Q: What does DFT (r2SCAN) give for Zn₄Pd₅Ta in P4/mmm?
A: The a-axis lattice constant is 2.859 Å, the cell length c is 17.57 Å, the density is 11.27 g/cm³ and the average nearest-neighbor distance is 2.659 Å.

Task: estimate the DFT (r2SCAN) result for Ag₂CuAu₉ in Cmmm (pressure: 8 GPa).
Answer: a-axis lattice constant 3.961 Å, cell parameter along the b axis 12.12 Å, cell length c 8.110 Å, density 17.51 g/cm³, average nearest-neighbor distance 2.791 Å and shortest Cu nearest-neighbour distance 2.763 Å

Q: What does DFT (r2SCAN) give for Sc₃P₂Bi in P6₃/mmc (uniaxial strain ε = -1.5% along [0001])?
A: The a-axis lattice constant is 3.848 Å, the cell length c is 19.78 Å, the density is 5.311 g/cm³, the average nearest-neighbor distance is 2.695 Å, the shortest Sc nearest-neighbour distance is 2.614 Å and the longest Sc bond length in the first coordination shell is 2.690 Å.

Q: What does DFT (r2SCAN) give for Zn₄AuCdCa₂ in Pm?
A: The a-axis lattice constant is 4.624 Å, the cell parameter along the b axis is 6.762 Å, the cell length c is 5.643 Å, the density is 6.714 g/cm³, the average nearest-neighbor distance is 2.727 Å and the lattice angle β of the conventional cell is 114.1 degrees.